Calculated properties

Task: estimate the PBEsol on r²SCAN geometries result for a Re substitutional on Cu in tetragonal copper dialuminide (CuAl$_2$) (I4/mcm, tetragonal) (chemical potentials bounded by the elemental phases or spontaneous vacancy formation, competing compounds not considered) (remark: not checked against measurements).
Answer: solution energy (Cu-rich, Re from bulk Re) 0.64 eV and solution energy (Al-rich, Re from bulk Re) 0.12 eV